Crystal; System; Theory; Remark; Result
a-SiO₂ with 4.1 F/nm²; ligand transfer F* + AlCl(CH3)2 → CH3* + AlFCl(CH3), which hands CH3 to a top Si atom (originally bonded to 3 O and 1 F), 1.45 nm^2 surface supercell; r2SCAN+rVV10; "this method missed its lab check on barriers; a higher saddle may lie on the way; one patch of a glass that a learned potential made"; "intrinsic activation energy (relative to the adsorbed reactant) 1.25 eV; transition-state energy relative to the separated reactants 0.45 eV; reverse barrier from the adsorbed products 1.79 eV; effective activation energy E_a,eff (largest uphill climb from any state to a later one, desorption included) 1.25 eV"
Si(100)-(2×1), with one F on each dimer atom; "etch step (*Ge)(*Si)(*SiF)SiF + HF(g) → (*Ge)(*SiF)SiF2 + *SiH (HF breaking the Si-Si back bond; Ge in place of one of the site's Si neighbours), 1.18 nm² cell"; HSE06-D3(BJ)//r2SCAN+rVV10; r2SCAN+rVV10 missed its lab check on barriers; "energy barrier from the adsorbed reactants to the transition state 1.66 eV; transition-state energy relative to the separated reactants 1.34 eV; backward activation energy E_a,b 1.93 eV"